First-principles data

Task: estimate the SevenNet-l3i5 (machine-learned potential) result for Ni4AuIn3 [P4/mmm] (remark: doubtful: it relaxed to a cell whose proportions differ from the given one's by over 8%).
Answer: shear modulus (Hill average) 19.76 GPa, Young's modulus (Hill average) 56.55 GPa, elastic constant C11 183.2 GPa, elastic constant C12 101.2 GPa, elastic constant C13 134.1 GPa and elastic constant C33 134.6 GPa

Task: estimate the rMS-RPBEl result for LiTiNO [P-6m2].
Answer: formation energy -1.80 eV per atom

Task: estimate the DFT (LDA) result for MnCoNiTl [F-43m].
Answer: density of states within about 0.2 eV of the Fermi level 0.678 states/eV per atom, mean Fermi velocity 3.604 10⁵ m/s, spin polarisation near the Fermi level -26.90 % and largest spin moment on one atom 3.191 μB

Q: What does DFT (LDA) give for Cs2NaHgF6 [Fm-3m] (under 4 GPa pressure) (remark: doubtful: the average over energy may be far from the value at the Fermi level itself, and can even change the other way)?
A: The density of states within about 0.2 eV of the Fermi level is 0.815 states/eV per atom.

Q: What does PET-OMAD-S (machine-learned potential) give for GaIn3N3As [P3m1]?
A: The bulk modulus is 100 GPa.

Task: estimate the LC-ωPBE result for MgHg4SeTe4 [Imm2] (under 4 GPa pressure).
Answer: volume 29.8 Å³ per atom

Task: estimate the PET-OMat-S+D3(BJ) (machine-learned potential) result for ordered In0.25Al0.75P [I-42m].
Answer: formation energy -0.48 eV per atom

Task: estimate the DFT (LDA) result for TiGaB [P-6m2] (+0.5% isotropic strain within the (0001) plane).
Answer: lowest optical phonon at the zone centre (negative if imaginary) 123.0 cm⁻¹

Q: What does DFT-HSE06 give for CsNaZn2P2 [P4mm]?
A: The lowest optical phonon at the zone centre (negative if imaginary) is 61.83 cm⁻¹.

Task: estimate the N12 result for CaWO4 [I41/a].
Answer: theoretical smallest direct gap 4.158 eV

Task: estimate the mBJ result for BaPtWO6 [P312].
Answer: theoretical band gap 2.64 eV

Task: estimate the DFT-HSE06 result for TaHfS3Se [P3m1] (with the lattice vectors of VHfS3Se).
Answer: theoretical band gap 0.00 eV